r2SCAN+rVV10 run on Ho3Pt4Al4 [Immm] (remark: 4f moments left out) finished: net spin moment = 0.0 μB/atom